Computed values

According to PBE, VO₂ in Imma has a density of 2.865 g/cm³, a mean distance to the nearest neighbour of 1.802 Å, a lattice constant a of 3.849 Å, a lattice constant b of 5.932 Å, a lattice constant c of 8.422 Å and a shortest distance from V to another atom of 1.769 Å. As measured, VO2 (P21/c) has a density of 4.65 g/cm³ (specific gravity).
According to PBEsol, Mg7La in P4/mmm (+1% biaxial strain in the (001) plane) (remark: without LO-TO splitting) has a highest zone-center phonon frequency of 237 cm⁻¹.